DFT results

RbTeS3 (P-1) was studied in r²SCAN+rVV10, where its single-crystal elastic constant C45 equals -1.0 GPa, its single-crystal elastic constant C46 equals 2.1 GPa and its single-crystal elastic constant C56 equals -0.3 GPa.